First-principles data

Crystal & Space group & Method & States at the Fermi level [per eV per atom] \\
\hline
YNiAl & Pbcm, No. 57 & r2SCAN & 0.68 \\
Hf3Ru4P4 & Immm & r2SCAN & 0.41 \\
Hf2RuRh & Pmma, No. 51 & r2SCAN & 0.70 \\
La3AlSn & C2/m, No. 12 & r2SCAN & 0.55 \\
Sr2IrAu3Sn4 & P-4m2, No. 115 & r2SCAN & 0.49 \\
TiRhPdZn & I-4m2 & r2SCAN & 0.34 \\
HfRhPdGa & F-43m, No. 216 & r2SCAN & 0.59 \\
Tb3Au3Ga8 & Immm, No. 71 & r2SCAN & 0.23 \\
ScMg3Ag & C2/m, No. 12 & r2SCAN & 0.63 \\
TiCr2Mn3 & P4/mmm & r2SCAN & 0.65 \\
Y2SiSe & I41/amd, No. 141 & r2SCAN & 0.13 \\
MgCrB14 & Imma, No. 74 & r2SCAN & 0.11 \\
CaY5As6 & C2/m, No. 12 & r2SCAN+rVV10 & 0.22 \\
Mn3Ni12Sb & P4/mmm, No. 123 & r2SCAN & 0.51 \\
HfZr2Fe3 & P4/mmm, No. 123 & r2SCAN & 0.38 \\
Hf3Rh2CuZn3 & P-62m & r2SCAN & 0.50 \\
Ca3AgSn12 & P4/mmm, No. 123 & r2SCAN & 0.37 \\
La2Ag4Ga3Sn & P-4m2, No. 115 & r2SCAN & 0.51 \\
Y2CrIr3 & R-3m, No. 166 & r2SCAN & 0.63 \\
Pd7Te & Fm-3m, No. 225 & r2SCAN & 1.29 \\
Pa2N2Po & I4/mmm, No. 139 & r2SCAN & 0.83 \\
ScPd6Ge & Amm2, No. 38 & r2SCAN & 0.40 \\
Ca2FePtO6 & P21/c & r2SCAN+U & 0.50 \\
Ti3Ni2Rh2 & C2/m, No. 12 & r2SCAN & 0.74 \\